{"compound": "bcc W(110) / δ-Ni2Si(010) junction", "system": "listed from the bottom up, matched at 9:2 surface cells, strained by up to 2.1%, each crystal's close-packed rows turned from the last one's by 6°", "method": "r2SCAN", "remark": "this method missed its lab check; an idealized interface", "W_adh, Ni2Si on W [J/m^2]": 4.46}
{"compound": "bcc W(110) / L12 Al3Sc(111) junction", "system": "listed from the bottom up, matched at 12:3 surface cells, strained by up to 2.6%, close-packed rows parallel", "method": "r2SCAN", "remark": "this method missed its lab check; an idealized interface", "W_adh, Al3Sc on W [J/m^2]": 4.06}
{"compound": "the fcc Cu(111) / one sheet of 2H-TaS2 / fcc Cu(111) junction", "system": "listed from the bottom up, matched at 12:7:12 surface cells, strained by up to 0.4%, each crystal's close-packed rows turned from the last one's by 11° then 11°, the two leads aligned, taking the sheet's zigzag rows", "method": "vdW-DF-cx", "remark": "the same calculation in r2SCAN missed its lab check; an idealized interface", "work of adhesion (between the 2H-TaS2 and the upper Cu) [J/m²]": 1.44}
{"compound": "hcp Ru(0001) / D513 Ni2Al3(11-20) junction", "system": "listed from the bottom up, matched at 11:2 surface cells, strained by up to 2.3%, each crystal's close-packed rows turned from the last one's by 2°", "method": "RPBE", "remark": "the same calculation in r2SCAN missed its lab check; an idealized interface", "W_adh, Ni2Al3 on Ru [J/m^2]": 3.33}
{"compound": "CsCl-type RhAl(110) on both sides of 7 atomic planes of Ta-terminated rock-salt TaN(111)", "system": "listed from the bottom up, matched at 8:12:8 surface cells, strained by up to 2.9%, each crystal's close-packed rows turned from the last one's by 7° then 7°", "method": "PBEsol", "remark": "the same calculation in r2SCAN missed its lab check; an idealized interface; a layer is distorted or partly rebuilt", "interfacial work of adhesion, TaN to upper RhAl [J/m^2]": 3.92}
{"compound": "bcc Mo(110) / 4 atomic planes of hcp Ti(0001) / hcp Ru(0001) junction", "system": "listed from the bottom up, matched at 11:10:12 surface cells, strained by up to 3.6%, each crystal's close-packed rows turned from the last one's by 0° then 28°", "method": "r2SCAN", "remark": "this method missed its lab check; an idealized interface", "work of adhesion (between the lower Mo and the Ti) [J/m²]": 4.72, "work of adhesion between the titanium and the upper ruthenium [J/m^2]": 5.09}
{"compound": "the C11b MoSi2(110) / CsCl-type RhAl(110) junction", "system": "listed from the bottom up, matched at 8:11 surface cells, strained by up to 2.2%, each crystal's close-packed rows turned from the last one's by 13°", "method": "RPBE", "remark": "the same calculation in r2SCAN missed its lab check; an idealized interface", "adhesion work Wa of RhAl on underlying MoSi2 [J/m^2]": 2.33}
{"compound": "Al-terminated θ-CuAl2(110) / 4 atomic planes of bcc Mo(110) / Al-terminated θ-CuAl2(110) junction", "system": "listed from the bottom up, matched at 5:15:5 surface cells, strained by up to 3.6%, each crystal's close-packed rows turned from the last one's by 2° then 2°", "method": "PBEsol", "remark": "the same calculation in r2SCAN missed its lab check; an idealized interface", "work of adhesion Wad between the Mo layer and the top CuAl2 layer [J/m^2]": 3.27}
{"compound": "MnP-type PtSi(010) on both sides of 7 atomic planes of Ta-terminated rock-salt TaN(111)", "system": "listed from the bottom up, matched at 1:4:1 surface cells, strained by up to 2.9%, each crystal's close-packed rows turned from the last one's by 15° then 15°", "method": "RPBE", "remark": "the same calculation in r2SCAN missed its lab check; an idealized interface; a layer is distorted or partly rebuilt", "interfacial work of adhesion, TaN to upper PtSi [J/m^2]": 3.47}
{"compound": "coincidence interface of tetragonal WSi2(110) with Si-terminated 3C-SiC(111)", "system": "matched at 4:9 surface cells, rotated by 0.2°, SiC strained by -1.7% and -2.5%", "method": "r2SCAN", "remark": "this method missed its lab check; an idealized interface", "adhesion energy [J/m^2]": 3.45}
{"compound": "D022 Al3Ti(112) / 7 atomic planes of Ta-terminated rock-salt TaN(111) / D022 Al3Ti(112) junction", "system": "listed from the bottom up, matched at 3:10:3 surface cells, strained by up to 1.5%, each crystal's close-packed rows turned from the last one's by 28° then 28°, the two leads aligned", "method": "RPBE", "remark": "the same calculation in r2SCAN missed its lab check; an idealized interface", "interfacial work of adhesion, TaN to upper Al3Ti [J/m^2]": 3.39}
{"compound": "the bcc Mo(001) / Al-terminated CsCl-type NiAl(001) junction", "system": "listed from the bottom up, matched at 4:5 surface cells, strained by up to 0.8%, each crystal's close-packed rows turned from the last one's by 27°", "method": "PBEsol", "remark": "the same calculation in r2SCAN missed its lab check; an idealized interface", "W_adh, NiAl on Mo [J/m^2]": 3.70}
{"compound": "bcc-Mo(110)/RhAl(110) (CsCl structure) heterointerface", "system": "listed from the bottom up, matched at 4:2 surface cells, strained by up to 2.9%, close-packed rows parallel", "method": "PBEsol", "remark": "the same calculation in r2SCAN missed its lab check; an idealized interface", "W_adh, RhAl on Mo [J/m^2]": 4.68}
{"compound": "(0001)-oriented HCP Ti/HCP Ru heterostructure", "system": "the lowest in energy of 3 small samples, listed from the bottom up, matched at 13:16 surface cells, strained by up to 1.1%, each crystal's close-packed rows turned from the last one's by 14°, with about 25% of the atoms exchanged at random between the two interfacial planes", "method": "PBEsol", "remark": "the same calculation in r2SCAN missed its lab check; the mixing is imposed, and needn't be stable", "Ru-on-Ti work of adhesion (unmixing energy included) [J/m^2]": 5.77}
{"compound": "two-terminal structure with hcp Ru(0001) leads joined by a B1-phase HfN(001) film of 4 atomic planes", "system": "listed from the bottom up, matched at 5:3:5 surface cells, strained by up to 2.3%, each crystal's close-packed rows turned from the last one's by 14° then 14°", "method": "PBEsol", "remark": "the same calculation in r2SCAN missed its lab check; an idealized interface", "Wad between the HfN and the upper Ru [J/m^2]": 2.67}
{"compound": "the C54 TiSi2(001) / 7 atomic planes of Ta-terminated rock-salt TaN(111) / C54 TiSi2(001) junction", "system": "listed from the bottom up, matched at 3:7:3 surface cells, strained by up to 0.4%, each crystal's close-packed rows turned from the last one's by 18° then 18°, with a the shortest axis and c the longest", "method": "RPBE", "remark": "the same calculation in r2SCAN missed its lab check; an idealized interface; a lower structure may exist", "interfacial work of adhesion, TaN to upper TiSi2 [J/m^2]": 3.80}